Calculated properties

r2SCAN+rVV10 gives the reaction N-InMe(NH2)* + NH3 → N-In(NH2)2* + CH4 (co-reactant's ligand exchange; following N-H* + InMe3 → N-InMe2* + CH4 and then N-InMe2* + NH3 → N-InMe(NH2)* + CH4; the grafted In is bonded to one N and two NH2 of the surface) on β-Si3N4(0001) slab with 6.0 NH2 and 6.0 NH surface sites per nm² (simulation box cross-sectional area: 1.50 nm2) a TS bond length of the new H-C bond of 1.62 Å, a TS bond length of the new In-N bond of 2.31 Å, a saddle-point distance R(N···H) of the bond broken in the reaction of 1.15 Å, a saddle-point distance R(In···C) of the bond broken in the reaction of 2.96 Å and a lower bound on the imaginary barrier frequency ω‡ of 510 1/cm.
r2SCAN+rVV10 predicts that the reaction AsH2C(CH3)3(g) + CH3* → AsHC(CH3)3* + CH4(g) (exchange with a surface group; the molecule's H atom bonds to the surface group's C atom, and the rest of the molecule stays on the surface) at a surface In atom at the trench's edge on β2 phase of the otherwise clean InAs(001)-(2×4) surface (neighbouring As atom carrying H, lateral cell area 2.96 nm²) has a d(H–C) at the TS (bond formed) of 1.46 Å, a transition-state interatomic distance of the As–H bond broken in the reaction of 1.84 Å, a transition-state interatomic distance of the In–C bond broken in the reaction of 2.38 Å and a lower-bound estimate of the transition structure's imaginary frequency of 1196 1/cm.
r2SCAN+rVV10 predicts that the reaction O-Zr(C5H5)(OH)2* + H2O → O-Zr(OH)3* + CpH (co-reactant's ligand exchange; following O-H* + ZrCp(NMe2)3 → O-Zr(C5H5)(NMe2)2* + HNMe2 and then O-Zr(C5H5)(NMe2)2* + H2O → O-Zr(C5H5)(NMe2)(OH)* + HNMe2 and then O-Zr(C5H5)(NMe2)(OH)* + H2O → O-Zr(C5H5)(OH)2* + HNMe2; the grafted Zr is bonded to one O of the surface) on SiO2(101) (α-cristobalite, 4.9 single silanols/nm²) (simulation box cross-sectional area: 1.63 nm2) has a TS bond length of the new H-C bond of 1.33 Å, a TS bond length of the new Zr-O bond of 2.07 Å, a saddle-point distance R(O···H) of the bond broken in the reaction of 1.32 Å, a Zr-C distance at the transition state (a bond that the reaction breaks, shortest of 5) of 2.90 Å, a Zr-C distance at the transition state (a bond that the reaction breaks, longest of 5) of 4.01 Å and a lower bound on the imaginary barrier frequency ω‡ of 914 1/cm.
r2SCAN+rVV10 predicts that the reaction N-AlMeCl* + H → N-AlCl* + CH4 (ligand's removal by a hydrogen atom; following N-H* + AlMe2Cl → N-AlMeCl* + CH4; the grafted Al is bonded to one N and one NH2 of the surface) on (10-10) surface of AlN with one NH2 group on each outermost aluminum atom and one hydrogen atom on each outermost nitrogen atom (simulation box cross-sectional area: 0.93 nm2) has a TS bond length of the new H-C bond of 1.54 Å, a saddle-point distance R(Al···C) of the bond broken in the reaction of 2.26 Å and a lower bound on the imaginary barrier frequency ω‡ of 1181 1/cm.